First-principles data

HSE06 gives NbW in Amm2 (remark: doubtful) a density of states within about 0.2 eV of the Fermi level of 0.679 states/eV per atom. PBEsol+SOC gives NdRh2P2 in P4/nmm a density of states within about 0.2 eV of the Fermi level of 1.702 states/eV per atom, a largest spin moment on one atom of 2.915 μB and a largest orbital moment on one atom, in size of 2.534 μB. r²SCAN predicts that the (101) surface plane of PtIn4 in P4/nbm (4.3 Å film) (remark: doubtful) has a density of states within about 0.2 eV of the Fermi level of 0.460 states/eV per atom. r²SCAN gives Ag3Al in P-6m2 a density of states within about 0.2 eV of the Fermi level of 0.185 states/eV per atom. HSE06 gives the (311) surface plane of Cu3Au-type MnPt3 (7.0 Å film) a density of states within about 0.2 eV of the Fermi level of 0.554 states/eV per atom, a spin polarisation near the Fermi level of -7.68 % and a largest spin moment on one atom of 4.462 μB. vdW-DF2 predicts that V9Ir in C2/m has a density of states within about 0.2 eV of the Fermi level of 1.154 states/eV per atom. optPBE-vdW gives the (001) surface plane of Ir4Al in I4/m (9.6 Å film) a density of states within about 0.2 eV of the Fermi level of 0.998 states/eV per atom. PBEsol predicts that the (101) surface plane of Sc2HfIn3 in P4/mmm (9.2 Å film) has a density of states within about 0.2 eV of the Fermi level of 1.010 states/eV per atom. r²SCAN+SOC predicts that the (0001) surface plane of Ru5Ni2 in R-3m (14.8 Å film) has a density of states within about 0.2 eV of the Fermi level of 1.316 states/eV per atom. PBEsol gives the (010) surface plane of Pd5NiGeSi2 in Amm2 (11.3 Å film) a density of states within about 0.2 eV of the Fermi level of 0.267 states/eV per atom. PBEsol predicts that the (11-20) surface plane of BaPtGa2 in R-3m (8.6 Å film) has a density of states within about 0.2 eV of the Fermi level of 0.848 states/eV per atom. r²SCAN gives the (100) surface plane of Y2Ge5 in Pmmn (9.7 Å film) a density of states within about 0.2 eV of the Fermi level of 0.433 states/eV per atom. PBEsol predicts that La3Al4Ge2 in C2/m has a density of states within about 0.2 eV of the Fermi level of 0.375 states/eV per atom, a shear modulus (Hill average) of 55.53 GPa, a Young's modulus (Hill average) of 133.2 GPa, a Poisson's ratio (Hill average) of 0.200, a longitudinal speed of sound in a polycrystal of 5.293 km/s and a transverse speed of sound in a polycrystal of 3.243 km/s. LDA gives the (001) surface of Ca2Pd6Ga in C2/m (17.6 Å film) a density of states within about 0.2 eV of the Fermi level of 0.409 states/eV per atom. PBEsol gives the (110) surface of LiNi2Si in Fm-3m (7.7 Å film) a density of states within about 0.2 eV of the Fermi level of 0.440 states/eV per atom. r²SCAN+rVV10 predicts that the (110) surface of Y8FeGa2 in C2/m (14.3 Å film) has a density of states within about 0.2 eV of the Fermi level of 1.002 states/eV per atom.